{"formula": "HfTiO4", "sg": "P21/m", "case": "N substituting for O (site 1 of 4), 1 in 16", "xc": "HSE", "remark": "doubtful", "theoretical max. energy gap near E_F [eV]": 2.413, "measured": "HfTiO4 (orthorhombic, Pbcn): optical gap = 3.42 eV (film, annealed, indirect allowed transition, XPS Hf:Ti 0.38:0.62, optical absorption)"}